Computed values

compound, case, method, remark, result
In-Ga-O in the amorphous phase (In:Ga at. ratio 2:1), "In atom (with a share of the trapped electrons; neighbours O at 2.15, 2.15, 2.23, 2.25 and 2.33 Å; nearest metal In at 3.07 Å; 2.63 Å from the defect) at interstitial H (charge -1; as a hydroxyl; nearest metals In at 2.6 Å, In at 2.6 Å, Ga at 2.8 Å, Ga at 2.9 Å and In at 2.9 Å)", r2SCAN meta-GGA, "such values missed their lab check, which had only other elements; a learned potential made the glass; it may ionize in a larger cell; metals trap two of the electrons, and in HSE06 such forms are almost never as stable as charge +1; includes a lasting rearrangement of the glass", quadrupole coupling C_Q of ¹¹⁵In 140 MHz; field-gradient asymmetry η 0.44
4H-SiC, "complex of magnesium substituting for silicon and phosphorus substituting for carbon, on the quasi-cubic site of C and the quasi-cubic site of Si, net spin 1 μB at charge 0 and 0 μB at charge -1", HSE06 hybrid DFT, -, mass-weighted displacement ΔQ between the charge states (0/-1) 0.88 amu^½ Å; largest displacement of an atom between the charge states (0/-1) 0.07 Å
corundum (Al2O3), "iridium substituting for aluminum, charge +2, spin 1, about C1 symmetry, nucleus: Al with 6 O at 1.79 to 2.12 Å, 2.89 Å from the atom with the most spin", HSE06 hybrid DFT, the isotropic part lacks core polarization, isotropic ²⁷Al hyperfine coupling a 5.07 MHz; axial ²⁷Al hyperfine coupling b (A∥ = a + 2b) 1.06 MHz
(101) surface of α-cristobalite SiO2 with 4.9 Q³ silanols/nm², "band of the bend of OH bonded to Si (the 2nd highest in wavenumber of 4 such; one mode per cell) at the reacting site after the step O-H* + Si(nPr)(OMe)3 → O-Si(nPr)(OMe)2* + MeOH, 1.6 nm² cell", r²SCAN+rVV10, the product may have lower forms, share of the named motion in the band 77 %